{"compound": "dissociation of adsorbed CH₃CH₂I into adsorbed C₂H₅ and I on O-precovered Mo(110) (10.7 O atoms per nm²)", "system": "slab cell with a surface area of 1.12 nm²", "method": "RPBE//rev-vdW-DF2", "remark": "the layer has a lower arrangement that the search missed; the barrier may be too high, as the path starts above the reactants' lowest state; the layer rearranges into a higher form than its reference, and a lower one may exist; any barrier to entering the layer is left out", "energy of the transition state relative to the gas-phase reactant [eV]": 0.97}
{"compound": "the reaction Ir(C2H4)2(Cp)* → Ir(C2H4)2* + (Cp)* on Ir(211) precovered with 7.7 O per nm²", "system": "1.82 nm² cell", "method": "r2SCAN+rVV10//rev-vdW-DF2", "remark": "the same calculation in rev-vdW-DF2 missed its lab check on clean surfaces' barriers; the barrier may be too high, as the path starts above the reactants' lowest state; a lower path may have been missed; any barrier to entering the layer is left out; DFT didn't follow the whole path", "energy of the transition state relative to the gas-phase reactant [eV]": -1.06}